First-principles data

At the r2SCAN meta-GGA level, La3Al2Si3 [Cmcm] shows a mean Bader basin volume (La) of 24.5 Å³, a mean Bader basin volume (Al) of 14.7 Å³ and a mean Bader basin volume (Si) of 30.0 Å³.
At the r²SCAN+U level, K4CuV5O15Cl [P4] shows a mean Bader basin volume (K) of 20.6 Å³, a mean Bader basin volume (Cu) of 9.5 Å³, a mean Bader basin volume (V) of 7.7 Å³, a mean Bader basin volume (O) of 17.8 Å³ and a mean Bader basin volume (Cl) of 29.7 Å³.
According to r²SCAN+rVV10, C15H13NO2 [P-1] has a mean Bader basin volume (C) of 10.3 Å³, a mean Bader basin volume (H) of 6.3 Å³, a mean Bader basin volume (O) of 16.8 Å³ and a mean Bader basin volume (N) of 7.1 Å³.
According to r²SCAN+rVV10, RbKPdS2 [Imm2] has a mean Bader basin volume (Rb) of 25.3 Å³, a mean Bader basin volume (K) of 21.1 Å³, a mean Bader basin volume (Pd) of 21.1 Å³ and a mean Bader basin volume (S) of 28.3 Å³.